Crystal	Space group	System	Theory	Density of states N(E) averaged over approximately E_F ± 0.4 eV [states/eV per atom]
6R-TaS₂	R3m, no. 160	carbon on the sulfur site (site 3 of 4), 1 in 16	vdW-DF2	0.476
In₄GaAlSb₆	Pmm2, no. 25	lead on the indium site (site 2 of 4), 1 in 8	HSE06 hybrid DFT	0.394
Y₂Co₃Al	R3̄m, no. 166	-	r2SCAN meta-GGA	1.044
Y3Ir2In4	P-6	Au substituting for Ir (next to 3 In and 6 Y), 16.7% Au	r2SCAN meta-GGA	0.522